Within r2SCAN+U, PbNi₃P₄O₁₄ in No. 14 is found to have a net magnetic moment μ of 0.00 μ_B/atom.
Within DFT (r2SCAN), Rb4CuSi2O7 in P-1 is found to have a net magnetic moment μ of 0.00 μ_B/atom.
Within DFT (r2SCAN), VIrP in Pnma is found to have a net magnetic moment μ of 0.00 μ_B/atom.
Within r2SCAN+U, Mn₂CdTl₃F₉ in No. 164 is found to have a net magnetic moment μ of 0.00 μ_B/atom.
Within DFT (r2SCAN), VHgF₆ in No. 148 is found to have a net magnetic moment μ of 0.00 μ_B/atom.
Within r2SCAN+U, ZnCuF₄ in No. 15 is found to have a net magnetic moment μ of 0.00 μ_B/atom.
Pu₂BiK₃O₉ in No. 8 was studied in DFT (r2SCAN), where its net magnetic moment μ equals 0.00 μ_B/atom.
Cu₂Na₂PoO₆ in No. 12 was studied in r2SCAN+U, where its net magnetic moment μ equals 0.00 μ_B/atom.